Computed values

transition-state theory on rev-vdW-DF2//r²SCAN+rVV10 (no better than guessing on published processes) gives the initial uptake of HfCl4 after the inhibitor dichlorodimethylsilane (100 Pa; a layer with a one-molecule gap in each cell wherever it stays) on pristine W(110) compared with an amorphous Si3N4 surface carrying 4.3 NH2 and 4.3 NH groups per nm² (under 10 Pa of precursor) (remark: this method missed its lab check on sticking probabilities; first steps on ideal surfaces, not a film's selectivity; one patch of a glass that a learned potential made; the limits are for a further step that takes 1 s or no time; the slab has a lower form; this approach missed its lab check on selectivity; uptake on Si3N4 is rough; uptake on W(110) may be too high) a lower limit of the common logarithm of the W(110)-to-Si3N4 uptake-rate ratio at 150 °C of 0.0 and an upper end of the range of log10(rate on W(110) / rate on Si3N4) for uptake at 150 °C of 3.0.